Calculated properties

Within WC, Ca$_{2}$TiVO$_{6}$ (P4/mmm) (remark: doubtful) is found to have a magnetic moment per atom of 0.06 μB per atom.
Within r2SCAN, gadolinium scandate (GdScO$_{3}$) (P3m1) is found to have a magnetic moment per atom of 1.40 μB per atom.
Within PET-OMAD-S (machine-learned potential), LuPdGa$_{2}$ (Cmmm) (remark: doubtful: it relaxed to a cell whose proportions differ from the given one's by over 8%) is found to have a bulk modulus B of 94 GPa.
Within PBEsol, Ru$_{3}$O$_{4}$ (I4$_{1}$/amd) (lattice fixed to that of Fe$_{3}$O$_{4}$) is found to have a density of states N(E) averaged over approximately E$_{F}$ ± 0.4 eV of 0.964 states/eV per atom, a spin polarization near the Fermi level of -11.09 % and a highest spin moment of any atom of 0.267 μB.